Calculated properties

3-atom Re cluster supported on α-cristobalite SiO2(101) with a single-silanol density of 4.9 nm⁻², lowest-energy 3D or upright configuration by r2SCAN+rVV10 (remark: may include a change of the surface itself) => shortest Re-Re distance within the cluster 2.26 Å, shortest distance to a surface O atom 2.27 Å, net Bader charge on the cluster 0.14 e, net Hirshfeld spin moment on the cluster 3.0 μB, adhesion energy against the free cluster frozen in this shape (positive if bound) 1.93 eV